DFT results

compound & space group & system & functional & work function [eV] \\
\hline
Sn$_{3}$Se$_{4}$ & R$\bar{3}$m, No. 166 & 2D slab, 2-layer & DFT (r2SCAN) & 5.1 \\